Calculated properties

crystal, case, theory, remark, result
non-crystalline SiCN hydrogenated to 39 at.% H (cell formula Si36N22C28H54), "reaction Si-C + HBr → Si-Br + H-C of one molecule with one Si-C bond, 1.92 Å bond selected for a low-energy activated complex, first shell of 2 N and 2 C for the attacked Si, 1 H and 3 Si for the leaving C, Si–C–neighbor angles 93°, 102°, 146°", rev-vdW-DF2 on r2SCAN+rVV10 geometries, the same calculation in r2SCAN+rVV10 missed its lab check on reaction energies; the glass is a bond-switching model, "ΔrE relative to the infinitely separated molecule and glass, negative if exoergic -0.81 eV"
Si(110) surface with all other surface sites capped by H, "reaction BH3(g) → BH2* + H* (dissociative adsorption) at two top atoms that surface each other across a trough (bare Si and bare Si), 1.25 nm² slab cell", HSE06-D3(BJ)//r2SCAN+rVV10, not checked against measurements, E_rxn (product vs. separated reactants) -2.20 eV